Simulation summary

We ran LDA on YBi3Cl12 (Im-3m) and found that its atomic volume is 37.5 Å³ per atom.
We ran GGA-PBEsol on a neutral S-on-Se antisite in Zn3SSeTe (P3m1) (24-atom cell, from the pure elements) and found that its formation enthalpy is -0.22 eV.
When Cd2Al4S7O (R3m) is calculated with r²SCAN, the hole effective mass (harmonic mean over directions) is 0.811 mₑ and the energy relative to the composition-weighted average of CdAl2O4 and CdAl2S4 in their Fd-3m forms is 90.48 meV per atom.
We ran PBE0@PBE on the (0001) surface of quartz (SiO2) (P3_121, No. 152) (7.3 Å film) and found that its theoretical energy gap is 6.30 eV. Experiment gives bulk SiO2 (quartz, P3121) a band gap of 9.0 eV (approximate).
When La2Ni4Si3Ge (Amm2) is calculated with revPBE, the DOS near E_F (about ±0.4 eV) is 0.723 states/eV per atom.
We ran GGA-PBE on a film with its surfaces parallel to the (101) planes of intermetallic PdPt (about 11 Å thick ({111} on the underlying cubic axes), with Rh for the outermost Pd) and found that its DOS near E_F (about ±0.2 eV) is 1.929 states/eV per atom, its spin polarization near E_F is -11.09 % and its maximum local spin moment is 0.746 μ_B.
We ran r2SCAN+D3(BJ)-ATM on a nanosheet of niobium selenide NbSe2 (P6_3/mmc, No. 194) (4 layers) and found that its cleavage energy E_cl is 0.33 J m-2.
We ran GGA-PBEsol on Al3Ga2InAsP5 (Cm, No. 8) and found that its As–neighbour distance averaged over the 4 closest atoms is 2.429 Å and its P–neighbour distance averaged over the 4 closest atoms is 2.406 Å.